- Au2O3(100) (Fdd2)/ZrSiO4(100) (I4_1/amd) heterojunction: r2SCAN+rVV10 with HSE06 band edges valence offset (film less substrate) 1.32 eV, conduction offset (film less substrate) -2.67 eV
- SrH2(100) (Pnma)/Ge(110) (Fd-3m) heterojunction, lattice match 2: r2SCAN+rVV10 with HSE06 band edges valence offset (film less substrate) -1.78 eV, conduction offset (film less substrate) 1.76 eV
- TiPtGe(110) (F-43m)/GaAs(110) (F-43m) heterojunction: r2SCAN+rVV10 with HSE06 band edges valence offset (film less substrate) 0.687 eV, conduction offset (film less substrate) 0.885 eV
- ZnSb2O6(100) (P4_2/mnm)/BaSnO3(100) (Pm-3m) heterojunction: r2SCAN+rVV10 with HSE06 band edges valence offset (film less substrate) -1.07 eV, conduction offset (film less substrate) -0.845 eV